First-principles data

* Ag2ZnF5 (Cmcm), (001)-oriented surface, thickness t = 5.3 Å: SevenNet-l3i5 (machine-learned potential) surface energy per unit area 0.21 J/m2
* TaOsSb (F-43m), (110)-oriented surface, thickness t = 13.1 Å: PBEsol (remark: doubtful) work function Φ 4.35 eV
* ordered Hg0.2Zn0.8S0.4Te0.6 (Cm): PBEsol atomic volume 25.2 Å3/atom
* Sc3SiC (Pm-3m): r2SCAN D(E) averaged from about 0.4 eV below to about 0.4 eV above E_F 0.424 states/eV per atom
* Sn4Si9C (Cm): BEEF-vdW (remark: doubtful: it includes the strain energy of another functional's geometry) ΔH_f 0.27 eV per atom
* Cs2K2Mg4SbAs3 (I4mm): r2SCAN hole effective mass m_h* harmonically averaged over directions 0.627 m_e, G_Hill 13.47 GPa, aggregate Young's modulus Y (VRH) 33.34 GPa, formation energy referenced to the P4mm phases of CsKMg2Sb2 and CsKMg2As2 13.12 meV per atom, polycrystalline Poisson's ratio ν (Hill average) 0.238, longitudinal sound speed in the polycrystalline material 3.333 km/s
* K4ZnCdPbSn (Cm): r2SCAN (remark: doubtful: the gap is so narrow that the bands may be inverted) average electron effective mass 0.50 m_e
* LaPd4Sn2 (P42/mnm), (100)-oriented surface, thickness t = 4.0 Å: r2SCAN (remark: doubtful: it includes the strain energy of another functional's geometry) surface energy per unit area 1.32 J/m2
* Cr4GeSe8 (F-43m), neutral Se monovacancy (3-fold site), simulation box of 26 atoms: PBEsol+DMFT max. long-lived d moment (PM state) 3.657 μ_B, largest instantaneous d-electron local moment 3.825 μ_B
* ordered In0.2Ga0.6Al0.2P (Cm), (010)-oriented surface, thickness t = 5.9 Å: r2SCAN EA 4.85 eV
* MnCu3Al4 (P4/mmm), (110) surface, 8.2 Å film: HSE06 calculated bandgap 0.00 eV
* TiW2Mn (F-43m), (110)-oriented surface, thickness t = 6.5 Å: PBEsol magnetization M 0.29 μB/atom
* CdPt2Ga (Fmmm): OFR2 atomic volume 15.7 Å3/atom
* Y3Se2 (P-3m1), S substituting for Se, 1 in 14: HSE06 D(E) averaged from about 0.4 eV below to about 0.4 eV above E_F 0.580 states/eV per atom
* ZrSi2C3 (Pmm2), neutral C monovacancy (site 4 of 4), 48 atoms per supercell, pure elements as reference: AM05 (remark: doubtful: it includes the strain energy of another functional's geometry) ΔE_f 3.06 eV
* LaCu2O4 (I41/a): r2SCAN magnetization M 0.14 μB/atom
* kyanite (Al2SiO5) (P-1), Cd substituting for Al (site 2 of 4), 1 in 8: PBEsol substitution energy 7.72 eV
* CsAgZrF6 (P312), neutral interstitial O atom, simulation box of 27 atoms: r2SCAN+rVV10 total magnetic moment per cell 2 μ_B, largest local spin magnetic moment μ_spin 1.094 μ_B
* Mo3N2 (R-3m), (10-11)-oriented surface, thickness t = 9.8 Å: HSE12s (remark: doubtful: it includes the strain energy of another functional's geometry) surface energy per unit area 2.86 J/m2
* Ti3Cu2Al4 (C2/m), (001)-oriented surface, thickness t = 13.5 Å: r2SCAN surface energy per unit area 1.76 J/m2
* Li2HfBr6 (P-31m), neutral Br monovacancy, simulation box of 27 atoms: rev-vdW-DF2 total magnetic moment per cell 0.999 μ_B, largest local spin magnetic moment μ_spin 0.274 μ_B
* Ge7Si (P21/m), neutral Si vacancy, 64-atom cell, Ge-rich: r2SCAN ΔE_f 2.89 eV
* GaAlAsSb (Cm): PET-MAD-S 1.6 (machine-learned potential) bulk elastic modulus 62 GPa
* LaAgPb (P63mc), (11-20) surface, 9.7 Å film: SOGGA D(E) averaged from about 0.2 eV below to about 0.2 eV above E_F 0.336 states/eV per atom
* Tl2ZrF6 (P-3m1), (10-10)-oriented surface, thickness t = 15.8 Å: r2SCAN surface energy per unit area 0.16 J/m2
* Nb5Fe (P4/mmm): r2SCAN (remark: doubtful) magnetization M 0.06 μB/atom
* anti-CdI2-type Ti2O, F substituting for O, substitution level 1/9: HISS D(E) averaged from about 0.4 eV below to about 0.4 eV above E_F 0.272 states/eV per atom
* Mg2MnO3 (C2/m), Ca substituting for Mg, substitution level 1/8: PBEsol total magnetic moment per cell 0.000 μ_B, largest local spin magnetic moment μ_spin 4.227 μ_B
* Ni3Cu4 (I4/mmm): PBEsol+DMFT max. long-lived d moment (PM state) 0.244 μ_B, largest instantaneous d-electron local moment 1.002 μ_B
* Pd (Fm-3m), Ge substituting for Pd, 1 in 27: r2SCAN+SOC (remark: doubtful: it includes the strain energy of another functional's geometry) substitution energy -1.67 eV
* ordered CsCuCdSe1.5S0.5 (Cm): PBEsol (remark: doubtful: the cell and its end members may not have kept one structure) formation energy referenced to the Cmme phases of CsCuCdSe2 and CsCuCdS2 1.352 meV per atom
* YSc5S6 (C2/m), (010)-oriented surface, thickness t = 11.0 Å: r2SCAN calculated bandgap 0.00 eV